Simulation summary

formula, symmetry, functional, remark, energy of mixing from Sb2AsTe2 and Sb2AsSe2 in the C2/m structure [meV/atom]
monoclinic Sb4As2TeSe3, Cm, HSE06+D3(BJ), doubtful: it includes the strain energy of another functional's geometry, 12.56